Computed values

amorphous ZrO2 on amorphous Al2O3, Zr atom (bonded to 6 O at 2.07 to 2.29 Å; 2.1 Å from the defect's centre; 4.8 Å into the amorphous ZrO2 from the other interface) at an O vacancy (charge 0; 5.5 Å into the amorphous ZrO2 from the interface) in a stack
functional: r²SCAN ΔSCF on HSE06 geometries
remark: atoms' shifts narrowly missed their lab check; one small model of the interface
Zr 3d chemical shift from the average binding energy in the bulk-like region of the amorphous ZrO$_2$ in the absence of the defect: -1.27 eV